Simulation summary

With B3LYP-D4/C-PCM with no outer waters, we obtain for [Sn(C5H7O2)(OH)(H2O)](aq) (distorted seesaw, singlet, ligand bound by 2 carbonyl O; ligand, in any protonation state: acetylacetonate) a highest harmonic vibrational frequency of 3826 cm^-1.
Calculations on [Ni(NH3)3(H2O)3]3+ in water (octahedral structure, 2S + 1 = 2) with B3LYP-D4/C-PCM with no outer waters yield a highest harmonic vibrational frequency of 3806 cm^-1.
With B3LYP-D4/C-PCM with no outer waters, we obtain for [PtCl2(OH)2]2- (solvent: water) (singlet with a square-planar ligand arrangement) a highest harmonic vibrational frequency of 3770 cm^-1.
With B3LYP-D4/C-PCM with no outer waters, we obtain for [Bi(C2H3N3)2(H2O)6]3+ in water (square antiprismatic, singlet, ligand bound by 2 ring N, protonated at ring N ×2; ligand, in any protonation state: 1,2,4-triazole) a highest harmonic vibrational frequency of 3826 cm^-1.